Computed values

Crystal  Case  Method  Remark  Electronic adsorption energy ΔE_ads, exothermic negative [eV]
NH3 adsorbed on bare Ir(111)  coverage 0.98 per nm², intact  r2SCAN+rVV10  this method missed its lab check  -1.41
Mo(NMe2)4 adsorbed on Si(100)-(2×1), with one H on each dimer atom  coverage 0.85 per nm², intact  r2SCAN+rVV10  not checked against measurements; the gap nearly closes, so it's sensitive to the cell and method  -0.71